crystal & space group & system & theory & ionization energy [eV] \\
\hline
LaNiSb & #216 & (110) facet, outermost layer LaNiSb, subsurface LaNiSb, from the bulk band edges & DFT-HSE06 & 3.45 \\
tungstia & #129 & (001) facet, outermost layer a half layer of O, subsurface W, from the bulk band edges & DFT-r2SCAN & 7.86 \\
BaMg$_{2}$Ti$_{2}$O$_{7}$ & #44 & (110) facet, outermost layer a half layer of O, subsurface Ba, from the bulk band edges & DFT-r2SCAN & 4.06 \\
Ba$_{2}$SrTeO$_{6}$ & #148 & (01-12) facet, outermost layer O, subsurface 2 Ba, from the bulk band edges & DFT-HSE06 & 5.21 \\